Calculated properties

Compound; Space group; Case; observed; Method; Remark; Result
Li₂CdGeSe₄; I4̄; -; -; r2SCAN; -; enthalpy of formation -0.89 eV atom⁻¹
MoSi2-type FeAl₂; I4/mmm; -; -; r2SCAN; -; magnetic moment per atom 0.00 μB per atom
MnCoAs; Pnma; (101) surface; -; r2SCAN; -; surface energy per unit area 1.29 J m⁻²
Ag₂SeO₄; Fddd; -; -; HSE06; -; "theoretical smallest direct gap 2.07 eV; theoretical band gap including spin-orbit coupling 2.05 eV"
SbSeBr; Pnma; -; -; r2SCAN+rVV10; -; magnetic moment per atom 0.00 μB per atom
Ca4Rh7Bi6; Im-3m; -; -; r2SCAN; -; enthalpy of formation -0.55 eV atom⁻¹
Fe₃Co₅; Cmmm; (112)-oriented surface; -; r2SCAN; -; work function φ 4.36 eV
V₆O₁₃; C2/m; -; formation enthalpy = -4420 kJ/mol (298 K); r2SCAN+U; -; enthalpy of formation -2.40 eV atom⁻¹
C₂H₆TeSBr₄; P1̄; -; -; diffusion Monte Carlo on cohesion (with LDA's fixed nodes, against r2SCAN+rVV10); -; cohesive energy correction ΔE_coh from diffusion quantum Monte Carlo -0.05 eV atom⁻¹
BaRh₃Sn₂; P6/mmm; (112̄1)-oriented surface; -; r2SCAN; perhaps lowered by a distortion; surface energy per unit area 1.15 J m⁻²
LaAuTe₂; P3m1; spin polarization neglected; -; r2SCAN; -; "mass per unit volume 7.40 g/cm3; cohesive energy of the solid 4.09 eV atom⁻¹"
V₂Mn₃Ga; Cmmm; -; -; r2SCAN; -; compression modulus 95 GPa